Computed values

MACE-MPA-0 (machine-learned potential) predicts that BaYLi2O5 (P4/mmm) (remark: doubtful: it relaxed to a cell whose proportions differ from the given one's by over 8%) has an energy of formation of -2.12 eV per atom.

SevenNet-0 (machine-learned potential) gives Mn₅FeSn₂ (Amm2) (remark: without LO-TO splitting) a top optical phonon of 254 cm⁻¹.

r2SCAN predicts that AlBNAs (P3m1) has an energy of formation of -0.70 eV per atom.

PBEsol gives GeSiO₄ (Cmmm) (remark: without LO-TO splitting) a top optical phonon of 872 cm⁻¹.